{"compound": "Ba3N", "space_group": "P-31m, #162", "method": "r2SCAN meta-GGA", "a-axis length [Å]": 7.758, "c lattice constant [Å]": 7.029}
{"compound": "YTaW4", "space_group": "F-43m, #216", "method": "DFT (PBEsol)", "a-axis length [Å]": 7.584, "density ρ [g/cm3]": 15.31, "mean nearest-neighbour (NN) spacing [Å]": 2.835, "average distance d_avg from W to the 6 nearest atoms [Å]": 2.681}